DFT results

formula, space group, case, method, calculated band gap [eV], experiment
CeZnPO, "R-3m, #166", -, PBEsol+SOC, 0.00, -
hcp cobalt, -, under uniaxial strain of -0.8% in the [1-100] direction, HSE06 hybrid DFT, 0.00, "unstrained Co (P63/mmc): band gap 0 eV (a metal, no gap)"
NdMgPO, "R-3m, #166", (11-20) in-plane biaxial strain of +0.8%, HSE06 hybrid DFT, 2.46, -
TaRu2Al2Ge, "I4/mmm, #139", -, WC, 0.00, -